DFT results

compound; space group; case; method; remark; result; observed
Ge3C; P-4m2; -1.2% biaxial strain in the (110) plane; DFT (PBEsol); -; "DOS within ~0.2 eV of E_F 0.065 states/eV per atom; strain energy 3.210 meV per atom; average in-plane stress (tensile positive) -2.413 GPa"; -
intermetallic Fe₆CuSn₄; R3̄m, #166; under 20 GPa; DFT-LDA; -; magnetic moment per atom 0.92 μ_B/atom; -
SnSi3C2Ge2; Pm; at 20 GPa; r2SCAN meta-GGA; -; mean atomic volume 13.6 Å3/atom; -
zinc blende SiC; -; under biaxial strain of +1% in the (001) plane; B3LYP; -; theoretical band-gap energy 2.90 eV; unstrained SiC (3C, F-43m): band gap 2.4 eV (300 K)
half-Heusler LuPtSb; F4̄3m, #216; -; CHGNet 0.3.0 (machine-learned potential); -; minimum optical phonon frequency ω_min at the Γ point (imaginary modes negative) 86.05 1/cm; -
intermetallic ScZrVMn; Pmmm, #47; -; DFT (PBEsol); not the ground state; formation energy 0.19 eV atom⁻¹; -
ordered In₀.₅Al₀.₅P; P4̄m2, #115; -; DFT (PBE); -; mean atomic volume 23.4 Å3/atom; -
indium tantalum oxide InTaO₂; R3̄m, #166; under 5 GPa; DFT (PBEsol); -; "DOS within ~0.2 eV of E_F 0.364 states/eV per atom; mean Fermi speed 6.762 10⁵ m/s"; -
Ge4Se3Te; Pm; -3% biaxial strain in the (001) plane; r2SCAN+rVV10; -; mean atomic volume 23.7 Å3/atom; -
NbSSe; -; free-standing 2D crystal; PW91; doubtful; vacuum work function 5.92 eV; -
sodium zinc phosphide NaZnP; P6₃mc, #186; -; PET-MAD-S 1.6 (machine-learned potential); -; minimum optical phonon frequency ω_min at the Γ point (imaginary modes negative) 35.72 1/cm; -
beta-CoAl; -; (001) biaxial strain, ε_∥ = +1%, ε_⊥ = 0; DFT-LDA; -; minimum optical phonon frequency ω_min at the Γ point (imaginary modes negative) 333.2 1/cm; -